HSE06 gives hexagonal MoSi2 a lattice thermal conductivity κa at room temperature (Boltzmann transport, HSE06 hybrid functional) of 16.30 W m⁻¹ K⁻¹, a κph,b (300 K, HSE06 BTE) of 16.30 W m⁻¹ K⁻¹, a HSE06 lattice thermal conductivity κ_lat in the c direction at room temperature from the phonon Boltzmann equation of 25.43 W m⁻¹ K⁻¹, a phonon mean free path at 50% cumulative lattice thermal conductivity at room temperature (BTE, HSE06) of 51.5 nm, an average isotopically pure lattice thermal conductivity at room temperature (BTE, HSE06) of 21.17 W m⁻¹ K⁻¹ and a proportion of heat-carrying phonon scattering due to 4-phonon interactions at room temperature (Peierls-Boltzmann equation, HSE06 hybrid functional) of 2.5 %. When MoSi2 (C11b, I4/mmm) is measured, the thermal conductivity is 58.9 W/(m K). When MoSi2 (tetragonal, I4/mmm) is measured, the thermal conductivity is 0.485 W/(cm K), or 48.5 W/(m K) (300 K). HSE06 gives Sr3As4 (Fdd2) a lattice thermal conductivity κa at room temperature (Boltzmann transport, HSE06 hybrid functional) of 1.56 W m⁻¹ K⁻¹, a κph,b (300 K, HSE06 BTE) of 1.43 W m⁻¹ K⁻¹, a HSE06 lattice thermal conductivity κ_lat in the c direction at room temperature from the phonon Boltzmann equation of 1.46 W m⁻¹ K⁻¹, a phonon mean free path at 50% cumulative lattice thermal conductivity at room temperature (BTE, HSE06) of 26.4 nm, an average isotopically pure lattice thermal conductivity at room temperature (BTE, HSE06) of 1.48 W m⁻¹ K⁻¹ and a proportion of heat-carrying phonon scattering due to 4-phonon interactions at room temperature (Peierls-Boltzmann equation, HSE06 hybrid functional) of 5.2 %.